Simulation summary

formula & symmetry & system & method & unit cell dimension a [Å] & c-axis length [Å] & crystal density [g/cc] & nearest-neighbor distance averaged over all atoms [Å] & d$_{min}$(Cd–first shell) [Å] & longest Cd–neighbour distance in the first coordination sphere [Å] \\
\hline
ordered Mg$_{0.5}$Cd$_{0.5}$S & P3m1, trigonal & +0.5% uniaxial strain along [1-100] & PBE & 4.136 & 6.665 & 3.390 & 2.494 & 2.550 & 2.569 \\